First-principles data

wurtzite gallium mononitride in P63mc, No. 186, nearest-neighbor Fe(Ga)–Sc(Ga) pair, charge 0, spin 5/2, about C1 symmetry, nucleus: Ga with 4 N at 1.94 to 1.96 Å, 3.2 Å from the atom with the most spin / HSE06 hybrid DFT (remark: the isotropic part lacks core polarization) / ⁶⁹Ga isotropic hyperfine coupling 6.95 MHz / axial hyperfine coupling constant b of ⁶⁹Ga (with A∥ = a + 2b) 1.14 MHz
amorphous phase of In-Ga-Zn-O with 5:1:3 cation stoichiometry, Zn atom (bonded to 5 O; 3.43 Å from the defect) at an O vacancy holding one H (charge -1; as H on metal; the missing O was bonded to 3 In and 1 Zn; nearest metals In at 2.0 Å, In at 2.0 Å, Zn at 2.3 Å, In at 2.5 Å and In at 3.7 Å) / r2SCAN meta-GGA (remark: not checked against measurements; a learned potential made the glass; it may ionize in a larger cell; metals trap two of the electrons, and in HSE06 such forms are almost never as stable as charge +1; without the cell's charged background, about 0.2 eV higher per unit of positive charge; with the core hole its sign may differ) / initial-state contribution to the Zn 1s binding energy shift from the average over Zn atoms in the defect-free film -0.57 eV / initial-state Zn 1s core-level binding energy shift relative to the same atom in the defect-free structure -0.01 eV
step Al(CH3)3I* → Al(CH3)2I* + CH3* on the (001) surface of η2-CuAl (b < c < a) with Al/Cu termination / rev-vdW-DF2 / transition-state Al–C bond length for the bond being broken 3.56 Å / magnitude of the imaginary frequency at the transition state in the rigid-slab approximation 44 1/cm / Bader charge on the adsorbate in the transition state (net) -0.77 e / zero-point energy contribution to the forward activation barrier -0.02 eV
tetragonal copper dialuminide in I4/mcm, No. 140, W(Al), θ phase structure, 96-site supercell / r2SCAN meta-GGA (remark: leaves out electrons at density maxima between the atoms) / W Bader charge -0.90 e
product complex for the gas-phase ligand-exchange reaction InH2F + AlH3 → InH3 + AlH2F, singlet / ωB97X-D3(BJ) / Al-F internuclear distance for the bond formed in going from reactants to products 1.66 Å / Al-F MBO (bond formed on reaction) 1.06
gaseous Co(CO)2(NO)(NCMe), name: (acetonitrile)dicarbonyl(nitrosyl)cobalt / B2GP-PLYP-D3(BJ)//ωB97X-D3(BJ) (remark: not checked against measurements; an electronic state is unsure) / vertical ionization energy 7.76 eV
Si(100)-(2×1) surface with every surface dimer terminated by one Cl per atom, etch step (*O)2(*SiCl)SiCl + Cl(g) → (*O)(*SiCl)SiCl2 + *O• (Cl• breaking the Si-O back bond, from the Si side; O inserted in two of its back bonds), 1.18 nm² cell / rev-vdW-DF2//r²SCAN+rVV10 (remark: not checked against measurements; other bonds change too; without the halogen atom's spin-orbit coupling) / reaction energy with the separated reactants as the zero of energy -2.02 eV
the reaction Hf(N(CH3)2)3(Cp)* → Hf(CH3NCH2)(N(CH3)2)2(Cp)* + H* on Hf/N-terminated HfN(100) / r²SCAN+rVV10//rev-vdW-DF2 (remark: this method puts whole depositions too far uphill) / ΔrE for separately adsorbed species -1.12 eV